DFT results

[HSE06] interstitial H near the HfO2/In-terminated InP(001) interface, 0.5 Å into the amorphous HfO2 from interface 2, the lower cation-terminated (001) face of InP against HfO2, bonded to 1 H at charge +1, bonded to 1 Hf + 1 In at charge -1 (remark: one site in one model; shallow levels aren't counted; the defect moves or rebonds away from this site): defect charge q stable over the whole InP bandgap = 1 e